RbScInSe3 (C2/m) by r2SCAN => density 3.87 g/cc, energy above the convex hull of competing phases 15 meV atom⁻¹, cohesive energy (E_coh) 3.91 eV per atom
RuAl2 (I4/mmm) by PBEsol => density 6.27 g/cc, DOS at the Fermi level 0.08 per eV per atom [measured: RuAl2 (Fddd): density = 6.206 g/cm³ (X-ray)]